Simulation summary

Compound & Space group & Case & Functional & Remark & Electron affinity [eV] \\
\hline
Te2O3F2 & P-1 & sheet, 1 layer & HISS+SOC & - & 3.16 \\
Ba2CdAsBi & Cmc21 & (110) surface, 13.7 Å film & LDA & - & 1.87 \\
Cs$_{2}$PoAt$_{6}$ & Fm$\bar{3}$m & (1 1 1)-oriented surface, 13.8 Å film & r²SCAN+D3(BJ) & - & 4.18 \\
RbCrCl3 & C2/c & (110) surface, 12.0 Å film & r2SCAN & not the ground state & 2.80 \\